Computed values

Compound; Space group; System; experiment; Functional; Remark; Result
AgAl7; C2/m; -; -; SCAN; -; density of states within about 0.2 eV of the Fermi energy 0.359 states/eV per atom
B1 C2 Mg2; I4/mmm; -; -; optB88-vdW; -; density of states within about 0.2 eV of the Fermi energy 0.193 states/eV per atom
Ag2 Al2 Cu1 Ir1; F222; -; -; r2SCAN+SOC; doubtful: this method may have relaxed the cell to another structure than the given one; density of states within about 0.2 eV of the Fermi energy 0.131 states/eV per atom
Au1 Ni1 Sn1; I4/mmm; -0.75% axial strain in the [100] direction; -; rev-vdW-DF2; -; density of states within about 0.2 eV of the Fermi energy 0.660 states/eV per atom
ordered W0.5Mo0.5; Fd-3m; -; -; MS-B86bl; doubtful; "density of states within about 0.2 eV of the Fermi energy 0.499 states/eV per atom; mean carrier speed at the Fermi energy 5.209 10⁵ m/s"
Al1 Lu2 Ni2; Immm; -; -; DFT-PBEsol; -; density of states within about 0.2 eV of the Fermi energy 0.648 states/eV per atom
lutetium nickel borocarbide; I4/mmm; -; -; DFT-HSE06; -; density of states within about 0.2 eV of the Fermi energy 0.383 states/eV per atom
Si1 Ta1 Ti1; I4/mmm; -; -; DFT (LDA); -; density of states within about 0.2 eV of the Fermi energy 0.623 states/eV per atom
N4 Y3 Zr1; Cmmm; -; -; WC; -; density of states within about 0.2 eV of the Fermi energy 0.145 states/eV per atom
CrCu5; Cmmm; -; -; AM05; not the ground state; "density of states within about 0.2 eV of the Fermi energy 0.495 states/eV per atom; spin polarization near E_F 3.60 %; maximum spin magnetic moment on a single atom 3.162 μ_B"
C1 S2 Sc4 Se1; P2/m; -; -; DFT-HSE06; -; density of states within about 0.2 eV of the Fermi energy 0.254 states/eV per atom
As2 Ba1 Cr1 Ni1; I-4m2; +2.4% (100) biaxial strain; -; DFT-PBEsol; -; "density of states within about 0.2 eV of the Fermi energy 0.522 states/eV per atom; spin polarization near E_F 57.97 %; maximum spin magnetic moment on a single atom 2.123 μ_B; energy relative to the unstrained structure 9.502 meV per atom; average in-plane stress (σ_xx + σ_yy)/2 (tensile > 0) 3.099 GPa"
Ga1 Zn1; R-3m; -; -; DFT-r2SCAN; -; "density of states within about 0.2 eV of the Fermi energy 0.249 states/eV per atom; mean carrier speed at the Fermi energy 16.03 10⁵ m/s; Drude plasma energy ħω_p averaged over directions 10.74 eV; in-plane Drude plasma frequency 11.71 eV; unscreened plasma frequency along c 8.463 eV; (ρλ)_avg over directions 7.258 10⁻¹⁶ Ω m²"
Si1 Ti3; Pmmn; -; -; PBEsol+SOC; -; density of states within about 0.2 eV of the Fermi energy 0.769 states/eV per atom
N5 Ta2 Ti2 V1; P-6m2; -; -; SCAN; -; density of states within about 0.2 eV of the Fermi energy 0.504 states/eV per atom
rhombohedral lanthanum orthoferrite; R-3c; -; LaFeO3 (Pnma): ordered moment = 4.6 μB (for Fe); DFT (LDA); -; "density of states within about 0.2 eV of the Fermi energy 0.625 states/eV per atom; spin polarization near E_F -69.54 %; maximum spin magnetic moment on a single atom 2.153 μ_B"
ordered Ta0.2Nb0.8; I4/mmm; same cell size and shape as TaMo4; -; rev-vdW-DF2; -; density of states within about 0.2 eV of the Fermi energy 1.318 states/eV per atom
Fe1 Sb1 V1; P63/mmc; -; -; HISS; -; density of states within about 0.2 eV of the Fermi energy 0.193 states/eV per atom
Nb2S; P4/nmm; -; -; r2SCAN+rVV10; -; density of states within about 0.2 eV of the Fermi energy 0.610 states/eV per atom
P3 Ta2; P-6m2; same cell size and shape as Mo2P3; -; HISS+SOC; -; density of states within about 0.2 eV of the Fermi energy 0.419 states/eV per atom
Na2MoBr6; R-3; -3% uniaxial strain along [11-20]; -; SOGGA; -; "density of states within about 0.2 eV of the Fermi energy 0.607 states/eV per atom; spin polarization near E_F 100 %; maximum spin magnetic moment on a single atom 1.692 μ_B"
Co1 Ge2 Ni1 Si2; R3m; -; -; r2SCAN+rVV10; -; density of states within about 0.2 eV of the Fermi energy 0.189 states/eV per atom
C1 N3 Nb1 Zr3; Amm2; -; -; rMS-RPBEl; -; density of states within about 0.2 eV of the Fermi energy 0.319 states/eV per atom
Hf4 Pd1 Rh1; P4/mmm; -; -; DFT-PBEsol; -; "density of states within about 0.2 eV of the Fermi energy 0.721 states/eV per atom; G_H 59.46 GPa; Hill-averaged Young's modulus 158.0 GPa; single-crystal elastic constant C11 224.2 GPa; single-crystal elastic constant C12 124.0 GPa; single-crystal elastic constant C13 127.5 GPa"
MAX-phase Ta2GaC; -; -2.4% (0001) biaxial strain; -; HISS+SOC; -; "density of states within about 0.2 eV of the Fermi energy 0.297 states/eV per atom; energy relative to the unstrained structure 19.84 meV per atom; average in-plane stress (σ_xx + σ_yy)/2 (tensile > 0) -9.922 GPa"
Ir2 Si1; P-62m; -; -; DFT-HSE06; -; density of states within about 0.2 eV of the Fermi energy 0.584 states/eV per atom
ScZnGa2; R-3m; -; -; MS-PBEl; -; "density of states within about 0.2 eV of the Fermi energy 0.352 states/eV per atom; mean carrier speed at the Fermi energy 5.907 10⁵ m/s"
Al3 Mn4 Si1; P4/mmm; +0.75% (001) biaxial strain; -; PBEsol+SOC; -; "density of states within about 0.2 eV of the Fermi energy 0.840 states/eV per atom; maximum spin magnetic moment on a single atom 1.934 μ_B; maximum magnitude of the site-projected orbital moment 0.047 μ_B"
Mg2 Nb2 Ti1; I4/mmm; -; -; WC; -; density of states within about 0.2 eV of the Fermi energy 0.979 states/eV per atom
Ca2 Ga3; Immm; -; -; HISS; -; density of states within about 0.2 eV of the Fermi energy 0.437 states/eV per atom
Ag1 As1 Se1; P-3m1; same cell size and shape as CuAsSe; -; DFT (LDA); -; density of states within about 0.2 eV of the Fermi energy 0.350 states/eV per atom
Co1 Eu1 Fe1 P2; I-4m2; -; -; DFT-PBEsol; -; "density of states within about 0.2 eV of the Fermi energy 0.768 states/eV per atom; spin polarization near E_F 33.49 %; maximum spin magnetic moment on a single atom 6.665 μ_B"